First-principles data

- InGaZnO4 (amorphous, quench rate = 270 K/ps), In atom (neighbours O at 2.07, 2.13, 2.16, 2.21, 2.33 and 2.34 Å; nearest metal In at 3.03 Å; 5.02 Å from the defect) at an O vacancy holding one H (charge 0; as H on metal; the missing O was bonded to 1 In, 1 Ga and 2 Zn; nearest metals Ga at 1.8 Å, Zn at 1.9 Å, Zn at 2.2 Å, In at 2.4 Å and Zn at 3.4 Å): r²SCAN (remark: a learned potential made the glass; it may ionize in a larger cell; this form is never the stable one in HSE06) net s spin on the atom (in its PAW sphere) 0.003 electrons, net p spin on the atom (in its PAW sphere) 0.000 electrons, net d spin on the atom (in its PAW sphere) 0.000 electrons